Simulation summary

At the r2SCAN+rVV10 level, a 2-atom Zn cluster on graphene (lowest form found, unreacted with the surface) (remark: this method missed its lab check) shows a binding energy per atom against isolated adatoms (positive if bound) of 0.05 eV, an energy to detach one atom as an isolated adatom of 0.10 eV, an energy per atom relative to the bulk metal of 1.49 eV and a binding energy per atom against free atoms (positive if bound) of 0.19 eV.
According to rev-vdW-DF2, free-standing 1T-HfSe₂ monolayer with Co at the Hf site (remark: depends on the cell's size; a carrier spreads over the cell; a lower bound, as the guest's own compounds aren't counted; not checked against measurements) has a formation energy when neutral (Hf-rich, with Co from hcp Co) of 4.10 eV and a formation energy when neutral (Se-rich, with Co from hcp Co) of 0.27 eV.
At the LAK on r2SCAN geometries level, MgZnO₂ in space group Pmc2₁ doped to 2.6×10²¹ cm⁻³ with Ce on the Mg sublattice (12.5% of sites) (ordered alloy, periodically repeated neutral dopants, lattice constants fixed at the undoped r2SCAN values, no SOC) (remark: not checked against measurements) shows a mean energy of the second-lowest majority-spin Ce f level in the conduction band (above the valence band edge) of 4.45 eV, a bottom of the second-lowest majority-spin Ce f level in the conduction band (above the valence band edge) of 4.09 eV, a top of the second-lowest majority-spin Ce f level in the conduction band (above the valence band edge) of 4.61 eV, a filling of the second-lowest majority-spin Ce f level in the conduction band of 23 % and a share on Ce of the second-lowest majority-spin Ce f level in the conduction band of 62 %.
At the DFT (r2SCAN) level, an O atom (bonded to 1 Ga and 3 Zn; 3.35 Å from the defect) at interstitial H (charge -1; as a hydroxyl; nearest metals Zn at 2.3 Å, Zn at 2.4 Å, Zn at 2.6 Å, Zn at 2.7 Å and Ga at 3.0 Å) in amorphous Ga-Zn oxide (Ga:Zn = 1:2) (remark: such values missed their lab check; a learned potential made the glass; metals trap two of the electrons, and in HSE06 such forms are almost never as stable as charge +1; includes a lasting rearrangement of the glass; the sign means little, as η is near 1) shows a quadrupole coupling C_Q of ¹⁷O of 3.04 MHz and a field-gradient asymmetry η of 0.93.
According to DLPNO-CCSD(T)/CBS//B3LYP-D4 plus ωB97M-V/SMD solvation, OH⁻-mediated In–P bond scission in the InP model cluster In(OH)₂(H₂O)-PH₂ in water (cluster-continuum, 1 added explicit waters, etchant at 1 M, hydrolysis path) (remark: this method missed its lab check; the change with temperature is unreliable; the metal has fewer neighbors than in many solids, so may react far more easily than its film; the metal may hold too few waters; with so few waters the barrier may be far off; ωB97M-V's barriers on metals are below measured ones) has a log10 of the Eyring rate per bond in s⁻¹ (80 °C, 1 mol/L of etchant) of -2.7.
At the HSE06 on r2SCAN geometries level, substitutional Si on the Sb site at the Al-core 30° Shockley partial in aluminium antimonide (AlSb) (space group F-43m) (Burgers vector 1/6⟨112⟩, line along ⟨110⟩, glide plane (111), core structure: glide set, with its core atoms paired along the line, one defect per 17.5 Å of line) (remark: the same calculation in r2SCAN missed its lab check in Si; includes the potential of a charged line, which depends on the cell) shows a binding energy to the dislocation (positive if they attract, Fermi level 0.28 eV above the valence band) of 0.55 eV and a binding energy to the dislocation (positive if they attract, Fermi level 1.35 eV above the valence band) of -0.06 eV.
At the RPBE on r2SCAN geometries level, interstitial silver (Agᵢ) in Ti₂AlN (space group P6₃/mmc) (remark: not checked against measurements) shows a solution energy (against bulk Ag) of 2.48 eV.
At the r2SCAN on r2SCAN+rVV10 geometries level, a C atom (bonded to 2 H, N and C, and to Zr of the surface) of intact adsorbed Zr(NEtMe)4 on bare monoclinic ZrO2(-111) (coverage 0.75 per nm²) shows a Bader charge of C (ground state) of 0.36 e, a Bader charge of C (with the core hole, counting its charge) of -0.77 e and an adsorbate's gain of Bader electrons with the core hole (which overstates the charge transfer) of 0.17.
According to ωB97X-D3(BJ), the ligand redistribution SiH₃OCH₃(g) + BH₃(g) → SiH₄(g) + BH₂OCH₃(g) has a Si-H distance (new bond in the first product) of 1.48 Å, a Si-H Mayer bond order (new bond in the first product) of 0.96, a Hirshfeld charge on the Si in the first product of 0.29 e, a B-O distance (new bond in the second product) of 1.34 Å, a B-O Mayer bond order (new bond in the second product) of 1.38 and a Hirshfeld charge on the B in the second product of 0.19 e.
At the DFT (r2SCAN) level, polar orthorhombic Hf₀.₅Zr₀.₅O₂ (space group Pca2_1) with 6.25% of the cations replaced by Mg and 6.25% by W (at zero stress, single quasirandom Hf₁₄Zr₁₄Mg₂W₂O₆₄ supercell without domain walls, tensor axes: 1 long axis, 3 along P (P = 0 in fluorite)) (remark: not checked against measurements) shows an elastic constant C44 of 85 GPa, an elastic constant C55 of 75 GPa and an elastic constant C66 of 113 GPa.
At the r2SCAN on r2SCAN+rVV10 geometries level, a surface Si atom (bonded to 3 Si, and to Ta of the adsorbate; 0.2 Å below the adsorbate-free surface's top heavy atom) beside reacted Ta(NtBu)(NEt2)3 (split into C12H29N3Ta (on Si) and C4H10N (on Si)) on bare Si(100) p(2×2) surface with tilted dimers (surface coverage 0.42 nm⁻²) (remark: other products may be lower) shows a Bader charge of Si (ground state) of -0.32 e and a Bader charge of Si (with the core hole, counting its charge) of -1.27 e.
According to hybrid DFT (HSE06), platinum at the dysprosium position in cubic Dy2O3 (Wyckoff 24d, CN = 6 (O), d_avg = 2.28 Å) (remark: a further charge may be stable) has a lowest stable charge of -3 e.
According to r2SCAN with HSE06 band edges + a polaron self-interaction correction, Au on Zr's site in Pb2ZrTiO6 (space group R3m) (in the growth that favours it most, with chemical potentials relative to the elements of 0 eV for Au and -9.04 eV for Zr) (remark: not checked against measurements) has a formation energy with Fermi level at valence band top (charge -2) of 5.41 eV.
At the r2SCAN+rVV10 level, the reaction Y* + CH3COOH(g) → Y(CH3COO)* + H* (on O) at a top Y atom (originally bonded to 5 O) on clean (111) surface of bixbyite Y₂O₃ (lateral cell area of 1.94 nm²) (remark: not checked against measurements; a state may be metastable) shows a reaction energy of the ligand's uptake of -2.82 eV.
At the DFT (r2SCAN) level, Sc on Si's site next to a vacancy of Si in 4H-SiC (space group P63mc) (on the hexagonal site of Si and the quasi-cubic site of Si, net spin 3 μB at charge -2 and 2 μB at charge -3) (remark: the same atoms are lower as another defect; the spin is unsure; the pair isn't bound at some charges; such energies were too low in their lab check) shows a vertical photoionization energy (electron release from charge -3) of 0.72 eV and a vertical emission energy if radiative (hole capture at charge -3) of 1.89 eV.
According to HSE06 on r2SCAN geometries, a Ga atom (bonded to 4 O at 1.78 to 1.85 Å) in Ga-Zn-O in the amorphous phase (Ga:Zn at. ratio 5:1) (defect-free, melt-quenched sample 4) (remark: such values missed their lab check; a learned potential made the glass) has a quadrupole coupling C_Q of ⁷¹Ga of -13.6 MHz.